{"formula": "intermetallic MgAuZn", "sg": "No. 74", "xc": "PET-OMat-S (machine-learned potential)", "volume per atom [Å³ per atom]": 17.8}